Calculated properties

Si(100)-(2×1), with one H on each dimer atom, etch step H(g) → H (on the site's own Si), with the surface's Ge-Si parted (the first reaction of H• near the Si-Ge dimer bond of (*Ge)2(*GeH)SiH; Ge in place of three of the site's Si neighbours), 1.18 nm² cell
functional: r²SCAN+rVV10
remark: not checked against measurements
reaction energy from the separated reactants to the product: -1.16 eV

splitting of CH₃CH* into CH₃* and CH* on the tetragonal WSi₂(112) surface with silicon as the outermost layer
functional: optB88-vdW//rev-vdW-DF2
remark: not checked against measurements; the surface itself rearranges
ΔE of reaction with adsorbates at infinite separation: -0.81 eV

dissociation of adsorbed AlH(Me-amd) into adsorbed AlH and adsorbed Me-amd on Al/Ni-terminated NiAl(110), Me-amd: N,N'-dimethylacetamidinate
functional: r²SCAN+rVV10//rev-vdW-DF2
remark: this method puts whole depositions too far uphill
ΔE of reaction with adsorbates at infinite separation: 0.82 eV

AlH(CH₃)Br* -> Al(CH₃)Br* + H* on γ-TiAl(110) with Al termination
functional: rev-vdW-DF2
remark: this method puts whole depositions too far uphill
ΔE of reaction with adsorbates at infinite separation: -0.51 eV

reaction IrO(chd)* → Ir(chd)* + O* on Ir(211), chd: 1,3-cyclohexadiene
functional: optB88-vdW//rev-vdW-DF2
remark: this method puts whole depositions too far uphill
ΔE of reaction with adsorbates at infinite separation: -0.96 eV

amorphous TiO2 with 4.1 OH per nm², reaction Ru(tmm)(CO)3 → Ru(tmm)(CO)2* + CO (Ru(tmm)(CO)3 = tricarbonyl(trimethylenemethane)ruthenium) at a full inhibitor layer of acetic acid (bound by AcOH + OH* → C2H3O2* + H2O; 4.1 per nm²), 1.46 nm² cell
functional: r²SCAN+rVV10
remark: not checked against measurements; one patch of a glass that a learned potential made
ΔE, separated reactants → adsorbed products: 0.72 eV
net reaction energy with reactants and products at infinite separation: 0.87 eV

loss of one H atom from adsorbed Ru(C₂H₅)F₄ to the surface, forming Ru(C₂H₄)F₄* and H*, on Al-terminated RuAl(100)
functional: optB88-vdW//rev-vdW-DF2
remark: this method puts whole depositions too far uphill
ΔE of reaction with adsorbates at infinite separation: -0.05 eV

amorphous SiO₂ with 4.1×10¹⁴ OH/cm², reaction [C4H9O3P]H* + MoCl5 → [C4H9O3P]MoCl4* + HCl at a full inhibitor layer of butylphosphonic acid (bound by BuPO3H2 + OH* → PC4H10O3* + H2O; 3.4 per nm²), less one molecule per cell,, 1.45 nm² cell
functional: r²SCAN+rVV10
remark: not checked against measurements; a chelated product may be lower; one patch of a glass that a learned potential made; the slab has a lower form
net reaction energy with reactants and products at infinite separation: 0.00 eV

reaction Ta(CH₃)₃Cl₂* + H* → Ta(CH₃)₂Cl₂* + CH₄* on Si-terminated TaSi₂(10-12)
functional: optB88-vdW//rev-vdW-DF2
remark: this method puts whole depositions too far uphill; the surface itself rearranges
ΔE of reaction with adsorbates at infinite separation: -0.75 eV

adsorbate reaction SiI* + H* ⟶ HI* + Si* on the (110) surface of molybdenum
functional: rev-vdW-DF2
remark: not checked against measurements
ΔE of reaction with adsorbates at infinite separation: 1.15 eV

CC(CF₃)O(a) → CF₃CO(a) + C(a) on the rhodium (111) surface
functional: optB88-vdW//rev-vdW-DF2
remark: not checked against measurements
ΔE of reaction with adsorbates at infinite separation: -0.08 eV

SiH₃SiH* → SiH₃* + SiH* on Ni/Si-terminated NiSi(111)
functional: r²SCAN+rVV10//rev-vdW-DF2
remark: not checked against measurements
ΔE of reaction with adsorbates at infinite separation: -1.26 eV

CCHC(a) → CHC(a) + C(a) on the ruthenium (10-15) surface
functional: optB88-vdW//rev-vdW-DF2
remark: not checked against measurements
ΔE of reaction with adsorbates at infinite separation: -0.65 eV

amorphous HfO₂ with 6.7×10¹⁴ OH/cm², reaction O-H* + MoCl5 → O-MoCl4* + HCl at a full inhibitor layer of butylphosphonic acid (bound by BuPO3H2 + OH* → PC4H10O3* + H2O; 3.3 per nm²), 1.19 nm² cell
functional: optB88-vdW//r²SCAN+rVV10
remark: not checked against measurements; one patch of a glass that a learned potential made
ΔE, separated reactants → adsorbed products: -0.44 eV

the reaction SiCl3* → SiCl2* + Cl* on Si/Ti-terminated C54-TiSi2(131) (axes a < b < c)
functional: r²SCAN+rVV10//rev-vdW-DF2
remark: not checked against measurements
ΔE of reaction with adsorbates at infinite separation: -1.36 eV

clean Cu(111), reaction SiMe2(C2H4CF3)(NMe2) → SiMe2(C2H4CF3)* + NMe2* (SiMe2(C2H4CF3)(NMe2) = (dimethylamino)dimethyl(3,3,3-trifluoropropyl)silane), 0.88 nm² cell
functional: optB88-vdW//r²SCAN+rVV10
remark: not checked against measurements
ΔE, separated reactants → adsorbed products: -0.29 eV